Simulation summary

Calculations on KCuPuBr₆ (C2/c) with r2SCAN+U+rVV10 yield a Cu NQCC (absolute value) of 21.1 MHz and a highest pure quadrupole resonance frequency of copper of 10.6 MHz. With DFT (r2SCAN), we obtain for Mg₂Co₃Si (R-3m) a Co NQCC (absolute value) of 12.2 MHz, a highest pure quadrupole resonance frequency of cobalt of 2.56 MHz, a Vzz at the Si nucleus of -4.19 ×10²¹ V/m² and an EFG asymmetry parameter η at the Si site of 0.00. Calculations on Ca₂Ni₂GeSi (P4mm) with DFT (r2SCAN) yield a Ge NQCC (absolute value) of 7.62 MHz, a highest pure quadrupole resonance frequency of germanium of 1.27 MHz, a Vzz at the Si nucleus of 1.12 ×10²¹ V/m² and an EFG asymmetry parameter η at the Si site of 0.00. With r2SCAN+rVV10, we obtain for CsCdAlSb₂ (Cmme) a Sb NQCC (absolute value) of 149 MHz and a highest pure quadrupole resonance frequency of antimony of 44.5 MHz. Calculations on Nb2VRu3 (Pmma) with DFT (r2SCAN) yield a V NQCC (absolute value) of 1.69 MHz and a highest pure quadrupole resonance frequency of vanadium of 0.353 MHz. With r2SCAN+rVV10, we obtain for Y₅Bi₃S (P6₃/mcm) a S NQCC (absolute value) of 4.31 MHz and a highest pure quadrupole resonance frequency of sulfur of 2.15 MHz. Calculations on CsMg₂Zn₂P₃ (Pmmm) with DFT (r2SCAN) yield a Mg NQCC (absolute value) of 6.36 MHz, a highest pure quadrupole resonance frequency of magnesium of 1.81 MHz, a Vzz at the Zn nucleus of -8.56 ×10²¹ V/m², an EFG asymmetry parameter η at the Zn site of 0.21, a Zn NQCC (absolute value) of 25.3 MHz and a highest pure quadrupole resonance frequency of zinc of 7.51 MHz. Calculations on CsK₂(O₂)₃ (P6/mmm) with DFT (r2SCAN) yield a K NQCC (absolute value) of 0.283 MHz, a highest pure quadrupole resonance frequency of potassium of 0.143 MHz, a Vzz at the O nucleus of -24.9 ×10²¹ V/m², an EFG asymmetry parameter η at the O site of 0.82, an O NQCC (absolute value) of 15.4 MHz and a highest pure quadrupole resonance frequency of oxygen of 4.20 MHz. With DFT (r2SCAN), we obtain for Ti4Ta2Nb2W (P-1) a Nb NQCC (absolute value) of 27.7 MHz, a highest pure quadrupole resonance frequency of niobium of 4.59 MHz, a Vzz at the W nucleus of -9.69 ×10²¹ V/m² and an EFG asymmetry parameter η at the W site of 0.60. Calculations on Ba₃Sr₃As₂P₄ (P-62m) with r2SCAN+rVV10 yield a Sr NQCC (absolute value) of 14.2 MHz, a highest pure quadrupole resonance frequency of strontium of 2.24 MHz, a Vzz at the As nucleus of 30.7 ×10²¹ V/m², an EFG asymmetry parameter η at the As site of 0.00, an As NQCC (absolute value) of 231 MHz and a highest pure quadrupole resonance frequency of arsenic of 115 MHz. With r2SCAN+U, we obtain for Zn₂NiPaO₆ (C2/c) a Ni NQCC (absolute value) of 18.2 MHz and a highest pure quadrupole resonance frequency of nickel of 9.13 MHz. With DFT (r2SCAN), we obtain for SrGa2 (P6/mmm) a Ga NQCC (absolute value) of 16.0 MHz and a highest pure quadrupole resonance frequency of gallium of 8.02 MHz. Calculations on Bi₂NiScO₆ (Pc) with r2SCAN+U yield a Sc NQCC (absolute value) of 8.57 MHz and a highest pure quadrupole resonance frequency of scandium of 1.79 MHz. Calculations on Pr2Pd2In (P4/mbm) with DFT (r2SCAN) yield an In NQCC (absolute value) of 125 MHz and a highest pure quadrupole resonance frequency of indium of 20.8 MHz. With DFT (r2SCAN), we obtain for Sc₄Ru₃Cu (P4/mmm) a Cu NQCC (absolute value) of 1.16 MHz and a highest pure quadrupole resonance frequency of copper of 0.582 MHz. Calculations on CsMn(SeO₄)₂ (C2/m) with DFT (r2SCAN) yield a Mn NQCC (absolute value) of 45.2 MHz, a highest pure quadrupole resonance frequency of manganese of 13.3 MHz, a Vzz at the Se nucleus of -6.86 ×10²¹ V/m² and an EFG asymmetry parameter η at the Se site of 0.38. Calculations on CaGdO2 (R-3m) with DFT (r2SCAN) yield a Gd NQCC (absolute value) of 106 MHz, a highest pure quadrupole resonance frequency of gadolinium of 53.8 MHz, a Vzz at the O nucleus of 0.09 ×10²¹ V/m², an EFG asymmetry parameter η at the O site of 0.36, an O NQCC (absolute value) of 0.057 MHz and a highest pure quadrupole resonance frequency of oxygen of 0.017 MHz. Calculations on Ti₂ZnO (Cmcm) with DFT (r2SCAN) yield an O NQCC (absolute value) of 0.931 MHz and a highest pure quadrupole resonance frequency of oxygen of 0.265 MHz. With r2SCAN+rVV10, we obtain for Cs₂CeBr₂Cl₄ (I4/mmm) a Cl NQCC (absolute value) of 3.77 MHz and a highest pure quadrupole resonance frequency of chlorine of 1.89 MHz. With r2SCAN+rVV10, we obtain for InSbTe₃ (R3m) a Sb NQCC (absolute value) of 4.84 MHz and a highest pure quadrupole resonance frequency of antimony of 1.45 MHz. Calculations on Ti₂AsTe₂ (R-3m) with r2SCAN+rVV10 yield an As NQCC (absolute value) of 3.61 MHz, a highest pure quadrupole resonance frequency of arsenic of 1.80 MHz, a Vzz at the Te nucleus of -10.3 ×10²¹ V/m² and an EFG asymmetry parameter η at the Te site of 0.00. With DFT (r2SCAN), we obtain for K₂(OH)Br (P2₁/m) a H NQCC (absolute value) of 0.316 MHz, a highest pure quadrupole resonance frequency of hydrogen of 0.237 MHz, a Vzz at the Br nucleus of -2.84 ×10²¹ V/m², an EFG asymmetry parameter η at the Br site of 0.03, a Br NQCC (absolute value) of 21.2 MHz and a highest pure quadrupole resonance frequency of bromine of 10.6 MHz. With DFT (r2SCAN), we obtain for ScMnZn₄ (F-43m) a Mn NQCC (absolute value) of 2.33 MHz, a highest pure quadrupole resonance frequency of manganese of 0.700 MHz, a Vzz at the Zn nucleus of 0.19 ×10²¹ V/m², an EFG asymmetry parameter η at the Zn site of 0.34, a Zn NQCC (absolute value) of 0.558 MHz and a highest pure quadrupole resonance frequency of zinc of 0.164 MHz. Calculations on TlAgHfSe₂S (P2₁/m) with r2SCAN+rVV10 yield a Hf NQCC (absolute value) of 722 MHz, a highest pure quadrupole resonance frequency of hafnium of 145 MHz, a Vzz at the S nucleus of -1.44 ×10²¹ V/m², an EFG asymmetry parameter η at the S site of 0.71, a S NQCC (absolute value) of 2.41 MHz and a highest pure quadrupole resonance frequency of sulfur of 1.30 MHz. With DFT (r2SCAN), we obtain for CuMnGeS4 (Imma) a Mn NQCC (absolute value) of 3.12 MHz, a highest pure quadrupole resonance frequency of manganese of 0.936 MHz, a Vzz at the Ge nucleus of -2.78 ×10²¹ V/m², an EFG asymmetry parameter η at the Ge site of 0.38, a Ge NQCC (absolute value) of 13.2 MHz and a highest pure quadrupole resonance frequency of germanium of 2.17 MHz. With r2SCAN+U, we obtain for NiGeO₃ (Pmma) a Ge NQCC (absolute value) of 30.9 MHz and a highest pure quadrupole resonance frequency of germanium of 4.89 MHz. With DFT (r2SCAN), we obtain for La₄OS₄Cl₂ (Cmc2₁) a Cl NQCC (absolute value) of 4.04 MHz and a highest pure quadrupole resonance frequency of chlorine of 2.04 MHz. With DFT (r2SCAN), we obtain for SrLaPt₁₀ (Pmmm) a La NQCC (absolute value) of 70.0 MHz and a highest pure quadrupole resonance frequency of lanthanum of 15.0 MHz. Calculations on TaMn2FeC (P4/mmm) with DFT (r2SCAN) yield a Mn NQCC (absolute value) of 22.5 MHz, a highest pure quadrupole resonance frequency of manganese of 6.74 MHz, a Vzz at the Fe nucleus of -1.90 ×10²¹ V/m², an EFG asymmetry parameter η at the Fe site of 0.00, a Vzz at the C nucleus of 0.56 ×10²¹ V/m² and an EFG asymmetry parameter η at the C site of 0.00. With DFT (r2SCAN), we obtain for UGeS (P4/nmm) a S NQCC (absolute value) of 1.56 MHz and a highest pure quadrupole resonance frequency of sulfur of 0.780 MHz. With DFT (r2SCAN), we obtain for sodium zinc arsenate (P6₃) an As NQCC (absolute value) of 9.45 MHz and a highest pure quadrupole resonance frequency of arsenic of 5.17 MHz. Calculations on BaLaIn (P4/nmm) with DFT (r2SCAN) yield a La NQCC (absolute value) of 48.3 MHz, a highest pure quadrupole resonance frequency of lanthanum of 10.4 MHz, a Vzz at the In nucleus of -6.93 ×10²¹ V/m², an EFG asymmetry parameter η at the In site of 0.03, an In NQCC (absolute value) of 129 MHz and a highest pure quadrupole resonance frequency of indium of 21.6 MHz.